First-principles data

## bare Rh(111), surface Rh atom (bonded to 9 Rh, and to Nb of the adsorbate; 0.1 Å below the adsorbate-free surface's top heavy atom) beside intact adsorbed NbCl5, coverage 1.01 per nm²
PBEsol ΔSCF on r2SCAN+rVV10 geometries results
remark: its lab check passed, but had no case like this; at best metastable, as a reacted form is lower
binding energy of the Rh 3d5/2 photoemission line (zero at the Fermi level, calibrated using one measured line): 307.02 eV
Rh 3d5/2 core-level shift with respect to the substrate line: -0.20 eV